PBEsol predicts that MnCoPdNi in Pmm2 (+1.5% biaxial strain in the (100) plane) has an electronic DOS in a window of about ±0.2 eV centered on the Fermi energy of 0.809 states/eV per atom, a Fermi-surface average of vF of 2.853 10⁵ m/s, a spin polarisation near the Fermi level of -41.26 %, a highest spin moment of any atom of 3.280 μ_B, a strain energy of 6.420 meV per atom and an average of the two in-plane principal stresses (tension taken as positive) of 5.531 GPa. PBEsol gives YBiH2O4 in Pm a theoretical density of 6.510 g/cm3, an avg. NN distance rNN of 1.637 Å, a unit-cell parameter a of 4.332 Å, a unit cell dimension b of 3.649 Å, a c-axis length of 6.184 Å and a ∠(a, c) of the conventional cell of 108.3 °. vdW-DF-C09 gives ordered TiS0.5Se1.5 in P3m1 a mean atomic volume of 20.2 Å³/atom. SevenNet-0+D3(BJ) (machine-learned potential) gives LiBiHf2O6 (lithium bismuth hafnium oxide) in P4/mmm a ΔHf of -2.64 eV atom⁻¹.